Simulation summary

Calculations on SnS in P213 (temperature: 300, bands: hse06, carriers: holes, doping: 19) with derived from AMSET without the carriers' screening of phonons (r²SCAN's bands fitted to HSE06's, with spin-orbit coupling), and from the phonons' Boltzmann equation (r²SCAN+rVV10) yield a dimensionless figure of merit at 300 K, optimised over hole concentration, using the computed phonon thermal conductivity of 0.13. Calculations on As4 Hg1 Mg1 Si2 in I-4 with derived from AMSET without the carriers' screening of phonons (r²SCAN's bands fitted to HSE06's, with spin-orbit coupling), and from the phonons' Boltzmann equation (r²SCAN) yield a dimensionless figure of merit at 300 K, optimised over hole concentration, using the computed phonon thermal conductivity of 0.10. With derived from AMSET without the carriers' screening of phonons (r²SCAN's bands fitted to HSE06's, with spin-orbit coupling), and from the phonons' Boltzmann equation (r²SCAN), we obtain for Cu2CdSiTeSe3 in Cm a dimensionless figure of merit at 300 K, optimised over hole concentration, using the computed phonon thermal conductivity of 0.08. Calculations on RbGe3As3 in Pnma (temperature: 300) with derived from AMSET without the carriers' screening of phonons (r²SCAN's bands fitted to HSE06's, with spin-orbit coupling), and from the phonons' Boltzmann equation (r²SCAN) yield a dimensionless figure of merit at 300 K, optimised over hole concentration, using the computed phonon thermal conductivity of 0.07.